crystal & space group & case & theory & remark & result \\
\hline
gas-phase dissociative electron attachment e⁻ + CrCp(CO)(NO) → CrCp(CO)⁻ + NO & - & - & ωB97M-V//ωB97X-D3(BJ) & not checked against measurements; spin-contaminated; a structure keeps a stray imaginary mode & thermochemical threshold energy at 0 K 1.48 eV \\
amorphous indium gallium oxide with an atomic In:Ga ratio of 1:1 & - & In atom (bonded to 5 O and 1 H; to 6 O without the defect; 2.05 Å from the defect) at an O vacancy holding one H (charge +1; as H on metal; the missing O was bonded to 2 In and 2 Ga; nearest metals Ga at 1.6 Å, In at 2.2 Å, In at 2.3 Å, Ga at 2.6 Å and Ga at 3.6 Å) & DFT-r2SCAN & not checked against measurements; a learned potential made the glass; without the cell's charged background, about 0.2 eV higher per unit of positive charge; with the core hole its sign may differ & initial-state In 1s binding-energy shift (relative to its element's mean in the defect-free film) -0.14 eV; initial-state In 1s binding-energy shift (relative to the same atom without the defect) 0.39 eV \\
reaction Rh(C2H4)2(acac)* → Rh(C2H4)(acac)* + C2H4* on Rh(111) precovered with 5.1 C2H5 per nm² & - & 1.57 nm² cell, acac: acetylacetonate & RPBE//rev-vdW-DF2 & the barrier may be too high, as the path starts above the reactants' lowest state; no saddle, and the path may rise further & energy of the proposed path's top relative to the gas-phase reactant 3.00 eV \\
amorphous gallium zinc oxide with an atomic Ga:Zn ratio of 1:5 & - & Zn atom (neighbours O at 1.87, 1.91, 2.07, 2.15 and 2.46 Å; nearest metal Ga at 2.72 Å; 2.26 Å from the defect) at interstitial H (charge +1; as a hydroxyl; nearest metals Zn at 2.3 Å, Zn at 2.3 Å, Zn at 2.5 Å, Zn at 2.6 Å and Zn at 2.6 Å) & LAK on r2SCAN geometries & such values missed their lab check; a learned potential made the glass & quadrupole coupling C_Q of ⁶⁷Zn -30.1 MHz; field-gradient asymmetry η 0.59 \\
Si$_3$N$_4$ on polar Al$_{0.25}$Ga$_{0.75}$N surfaces & - & Al atom (bonded to 1 H at 1.75 Å and 4 N at 1.93 to 2.00 Å; bonded to the added H; 3.2 Å into the Al0.25Ga0.75N from the interface at the metal face (0001) of Al0.25Ga0.75N) at interstitial H (charge -1; 2.6 Å into the Al0.25Ga0.75N from the interface at the metal face (0001) of Al0.25Ga0.75N) in a stack & r2SCAN ΔSCF on HSE06 geometries & atoms' shifts narrowly missed their lab check; one small model of the interface; the frozen core made Al's shifts 12% off in test molecules & core-level Al 2p binding-energy shift (relative to the same atom without the defect) -0.67 eV \\
wurtzite AlN & P63mc & C on N's site next to C on N's site, charge -1, spin 1/2, about Cs symmetry, nucleus: C with 4 Al at 1.91 to 1.97 Å, part of the defect and with the most spin & r2SCAN on HSE06 geometries & - & net spin on the atom (in its Voronoi cell) 0.379 electrons \\
HfO$_4$Si & I4$_1$/amd, No. 141 & complex formed by antisite Si on the Hf sublattice and a missing Hf atom, lowest-energy structure taken separately for each charge & DFT-HSE06 & not checked against measurements & change in formation energy at a hydrostatic volume change of -1.5% (charge -2, Fermi level at the valence band top) 155 meV; change in formation energy at a hydrostatic volume change of +1.5% (charge -2, Fermi level at the valence band top) -237 meV; change in formation energy at -2% biaxial strain in the (001) plane (charge -2, Fermi level at the valence band top) -174 meV; change in formation energy at +2% biaxial strain in the (001) plane (charge -2, Fermi level at the valence band top) -358 meV; change in formation energy at -1% strain under uniaxial stress along [100] in the most favourable orientation (charge -2, Fermi level at the valence band top) -57 meV; change in formation energy at +1% strain under uniaxial stress along [100] in the most favourable orientation (charge -2, Fermi level at the valence band top) -99 meV \\
zinc-blende InP & - & antisite In on the P sublattice, charge 0, spin 1, about C3v symmetry, nucleus: In with 4 P at 2.54 to 2.56 Å, 6.56 Å from the atom with the most spin, mean of 3 alike & DFT-HSE06 & the isotropic part lacks core polarization & principal ¹¹⁵In hyperfine value (smallest in size) 13.0 MHz; principal ¹¹⁵In hyperfine value (middle in size) 13.3 MHz; principal ¹¹⁵In hyperfine value (largest in size) 19.4 MHz \\
Ta(CH$_3$)$_3$Cl$_2$* → Ta(CH$_2$)(CH$_3$)$_2$Cl$_2$* + H* on the Al-terminated Al$_3$Ta(110) surface with 3.6 CH$_3$CH(CH$_2$)CH$_3$/nm² preadsorbed & - & surface cell area 1.4 nm² & harmonic transition-state theory on RPBE//rev-vdW-DF2 & the layer rearranges into a higher form than its reference, and a lower one may exist; may be too fast, as any rise to the separated fragments isn't counted; the reactant is unbound in this method, so this means little & log10 of the forward rate constant in s⁻¹ (200 °C) -20.6; log10 of the forward rate constant in s⁻¹ (300 °C) -15.1; log10 of the forward rate constant in s⁻¹ (400 °C) -11.2 \\
amorphous gallium zinc oxide with an atomic Ga:Zn ratio of 5:1 & - & O atom (bonded to 3 Ga; 3.35 Å from the defect) at an O vacancy holding one H (charge +1; as H on metal; the missing O was bonded to 2 Ga and 1 Zn; nearest metals Ga at 2.0 Å, Ga at 2.0 Å, Zn at 2.6 Å, Ga at 3.1 Å and Ga at 3.3 Å) & HSE06 on r2SCAN geometries & such values missed their lab check; a learned potential made the glass & quadrupole coupling C_Q of ¹⁷O 5.24 MHz \\
In$_2$O$_3$ (amorphous) & - & In atom (bonded to 6 O; 3.39 Å from the defect) at an O vacancy with one H 3.3 Å away (charge -1; as H on metal; the missing O was bonded to 3 In; the metals nearest to the vacant site are In at 1.4 Å, In at 1.9 Å, In at 2.3 Å, In at 3.1 Å and In at 3.8 Å) & DFT-r2SCAN & such values missed their lab check, which had only other elements; a learned potential made the glass; metals trap two of the electrons, and in HSE06 such forms are almost never as stable as charge +1 & quadrupole coupling C_Q of ¹¹⁵In 275 MHz; field-gradient asymmetry η 0.48 \\
NTi & Fm-3m, No. 225 & triangular-microfaceted close-packed step (B step) between Ti-terminated (111) terraces, single-height unreconstructed steps separated by 8.6 Å terraces on (221), edge termination ranked second in stability by PBEsol at the centre of the chemical potential window, lowest coordination number 2 on Ti, 0.33 N atoms missing per period with respect to bulk and terraces & DFT-PBEsol & such dipoles came out smaller than the few measured ones & step dipole moment per period (positive if it lowers the work function) 0.501 D \\